Calculated properties

[r2SCAN ΔSCF on r2SCAN+rVV10 geometries] hydroxylated monoclinic HfO2(-111) surface (2.3 terminal OH/nm², 2.3 bridging OH/nm²), N atom (bonded to 2 C and Mo, and to Hf of the surface; one of 2 alike) of intact adsorbed Mo(NtBu)2(NMe2)2, surface concentration Γ = 0.57 nm⁻² (remark: not checked against measurements): core-level N 1s binding-energy shift (relative to N bonded to 2 C and Mo in gaseous Mo(NtBu)2(NMe2)2) = -0.27 eV, initial-state part of the N 1s shift (relative to N bonded to 2 C and Mo in gaseous Mo(NtBu)2(NMe2)2) = 0.64 eV, final-state (screening) part of the N 1s shift (relative to N bonded to 2 C and Mo in gaseous Mo(NtBu)2(NMe2)2) = -0.91 eV
[HSE06 ΔSCF on r2SCAN+rVV10 geometries] α-cristobalite SiO2(101) with 4.9 Q³ silanols/nm², N atom (in C7H13N2Zr; bonded to 2 C and Zr) of the adsorbed product of the step O-Zr(C5H5)(NMe2)2* + NH3 → O-Zr(C5H5)(NH2)(NMe2)* + HNMe2 (earlier: ZrCp(NMe2)3 binds at O-H and loses NMe2 as HNMe2), surface concentration Γ = 0.61 nm⁻² (remark: not checked against measurements; the product may have lower forms): core-level N 1s binding-energy shift (relative to N bonded to 2 C and Zr in gaseous ZrCp(NMe2)3, a mean over 3 such atoms) = 0.67 eV